diffusion Monte Carlo on cohesion (with LDA's fixed nodes) predicts that NaSi in No. 15 has an E_coh (DMC) of 2.90 eV atom⁻¹.